1. tetragonal BaMg₄GeAs₂ (P4/mmm, no. 123): r2SCAN computed smallest direct gap 0.77 eV
2. orthorhombic Tl₂HgO₂ (C222₁, no. 20): HSE06 computed smallest direct gap 2.09 eV